Task: estimate the HSE06 result for orthorhombic Pca2_1 HfO2 with Y and Ti on 12.5% and 6.25% of the cation sites and compensating V_O on 3.12% of the O sites (zero stress, single Hf26Y4Ti2O62 SQS, single domain, axis 1 ∥ long axis, axis 3 ∥ P (fluorite reference)) (remark: not checked against measurements; the polar phase is strongly distorted).
Answer: stiffness coefficient C44 78 GPa, stiffness coefficient C55 67 GPa and stiffness coefficient C66 91 GPa

Q: What does GGA-PBEsol give for polar orthorhombic (Pca21) HfO2 with Sc on 6.25% of the cation sites and compensating vacancies on 1.56% of the O sites ((001) film at +3% biaxial strain, one quasi-random Hf30Sc2O63 cell, single domain, axis 1 the long one and 3 along the polarization as counted from fluorite) (remark: not checked against measurements)?
A: The stiffness coefficient C44 is 76 GPa, the stiffness coefficient C55 is 48 GPa and the stiffness coefficient C66 is 85 GPa.

Q: What does LDA give for Be-doped polar orthorhombic HfO2 (Pca2₁) with Be on 9.38% of cation sites and charge-compensating vacancies on 4.69% of O sites (zero stress, single Hf29Be3O61 SQS, single domain, axis 1 ∥ long axis, axis 3 ∥ P (fluorite reference)) (remark: not checked against measurements; the polar phase is strongly distorted; a more distorted form of the stress-free polar phase is lower)?
A: The stiffness coefficient C44 is 66 GPa, the stiffness coefficient C55 is 64 GPa and the stiffness coefficient C66 is 88 GPa.

Task: estimate the r2SCAN+rVV10 result for Ba-doped polar orthorhombic Hf0.5Zr0.5O2 (Pca2₁) with Ba on 6.25% of cation sites and charge-compensating vacancies on 3.12% of O sites (film orientation (111), biaxial strain -2%, alloy model: one Hf15Zr15Ba2O62 SQS, domain state: single, tensor axes: 1 = long axis, 3 = P direction from the fluorite reference) (remark: not checked against measurements).
Answer: stiffness coefficient C44 90 GPa, stiffness coefficient C55 85 GPa and stiffness coefficient C66 108 GPa

Q: What does HSE06 give for polar orthorhombic (Pca21) HfO2 with Gd on 6.25% of the cation sites and compensating vacancies on 1.56% of the O sites (stress-free, one quasi-random Hf30Gd2O63 cell, single domain, axis 1 the long one and 3 along the polarization as counted from fluorite) (remark: not checked against measurements)?
A: The stiffness coefficient C44 is 92 GPa, the stiffness coefficient C55 is 78 GPa and the stiffness coefficient C66 is 118 GPa.

Task: estimate the GGA-PBEsol result for Si-doped polar orthorhombic ZrO2 (Pca2₁) with Si on 3.12% of cation sites (zero stress, single Zr31SiO64 SQS, single domain, axis 1 ∥ long axis, axis 3 ∥ P (fluorite reference)) (remark: not checked against measurements).
Answer: stiffness coefficient C44 71 GPa, stiffness coefficient C55 70 GPa and stiffness coefficient C66 100 GPa

Q: What does r2SCAN+rVV10 give for Ce-doped polar orthorhombic Hf0.5Zr0.5O2 (Pca2₁) with Ce on 12.5% of cation sites (film orientation (001), biaxial strain -2%, alloy model: one Hf14Zr14Ce4O64 SQS, domain state: single, tensor axes: 1 = long axis, 3 = P direction from the fluorite reference) (remark: not checked against measurements)?
A: The stiffness coefficient C44 is 90 GPa, the stiffness coefficient C55 is 93 GPa and the stiffness coefficient C66 is 135 GPa.

Q: What does GGA-PBEsol give for orthorhombic Pca2_1 HfO2 with La and Ge on 12.5% and 6.25% of the cation sites and compensating V_O on 3.12% of the O sites (zero stress, single Hf26La4Ge2O62 SQS, single domain, axis 1 ∥ long axis, axis 3 ∥ P (fluorite reference)) (remark: not checked against measurements; the polar phase is strongly distorted)?
A: The stiffness coefficient C44 is 56 GPa, the stiffness coefficient C55 is 20 GPa and the stiffness coefficient C66 is 75 GPa.

Q: What does HSE06 give for Y-doped polar orthorhombic (Pca2_1) HfO2 with Y on 6.25% of cation sites, compensating vacancies on 1.56% and uncompensated vacancies on 1.56% of the O sites (zero stress, single Hf30Y2O62 SQS, single domain, axis 1 ∥ long axis, axis 3 ∥ P (fluorite reference)) (remark: not checked against measurements)?
A: The stiffness coefficient C44 is 91 GPa, the stiffness coefficient C55 is 79 GPa and the stiffness coefficient C66 is 117 GPa.

Task: estimate the HSE06 result for Yb-doped polar orthorhombic HfO2 (Pca2₁) with Yb on 18.8% of cation sites and charge-compensating vacancies on 4.69% of O sites (zero stress, single Hf26Yb6O61 SQS, single domain, axis 1 ∥ long axis, axis 3 ∥ P (fluorite reference)) (remark: not checked against measurements; the polar phase is strongly distorted; a more distorted form of the stress-free polar phase is lower).
Answer: stiffness coefficient C44 66 GPa, stiffness coefficient C55 57 GPa and stiffness coefficient C66 86 GPa

Task: estimate the HSE06 result for polar orthorhombic (Pca21) HfO2 with Y on 12.5% of the cation sites and Nb on 12.5% of the cation sites (stress-free, one quasi-random Hf24Y4Nb4O64 cell, single domain, axis 1 the long one and 3 along the polarization as counted from fluorite) (remark: not checked against measurements).
Answer: stiffness coefficient C44 89 GPa, stiffness coefficient C55 74 GPa and stiffness coefficient C66 118 GPa

Q: What does LDA give for polar orthorhombic (Pca21) HfO2 with Al on 6.25% of the cation sites and compensating vacancies on 1.56% of the O sites ((001) film at +1% biaxial strain, one quasi-random Hf30Al2O63 cell, single domain, axis 1 the long one and 3 along the polarization as counted from fluorite) (remark: not checked against measurements)?
A: The stiffness coefficient C44 is 72 GPa, the stiffness coefficient C55 is 57 GPa and the stiffness coefficient C66 is 102 GPa.

Q: What does r2SCAN+rVV10 give for polar orthorhombic Hf0.5Zr0.5O2 (space group Pca2_1) with 6.25% of the cations replaced by Gd and 3.12% of the anions replaced by F (zero stress, single Hf15Zr15Gd2O62F2 SQS, single domain, axis 1 ∥ long axis, axis 3 ∥ P (fluorite reference)) (remark: not checked against measurements)?
A: The stiffness coefficient C44 is 89 GPa, the stiffness coefficient C55 is 88 GPa and the stiffness coefficient C66 is 125 GPa.

Q: What does r2SCAN+rVV10 give for polar orthorhombic ZrO2 (space group Pca2_1) with 12.5% of the cations replaced by Y and 12.5% by Nb (zero stress, single Zr24Y4Nb4O64 SQS, single domain, axis 1 ∥ long axis, axis 3 ∥ P (fluorite reference)) (remark: not checked against measurements)?
A: The stiffness coefficient C44 is 81 GPa, the stiffness coefficient C55 is 78 GPa and the stiffness coefficient C66 is 116 GPa.

Task: estimate the r²SCAN result for Mg-doped polar orthorhombic HfO2 (Pca2₁) with Mg on 3.12% of cation sites and charge-compensating vacancies on 1.56% of O sites (zero stress, single Hf31MgO63 SQS, single domain, axis 1 ∥ long axis, axis 3 ∥ P (fluorite reference)) (remark: not checked against measurements).
Answer: stiffness coefficient C44 90 GPa, stiffness coefficient C55 84 GPa and stiffness coefficient C66 125 GPa

Task: estimate the r2SCAN+rVV10 result for Ga-doped polar orthorhombic Hf0.5Zr0.5O2 (Pca2₁) with Ga on 6.25% of cation sites and charge-compensating vacancies on 1.56% of O sites (film orientation (001), biaxial strain -1%, alloy model: one Hf15Zr15Ga2O63 SQS, domain state: single, tensor axes: 1 = long axis, 3 = P direction from the fluorite reference) (remark: not checked against measurements).
Answer: stiffness coefficient C44 77 GPa, stiffness coefficient C55 76 GPa and stiffness coefficient C66 118 GPa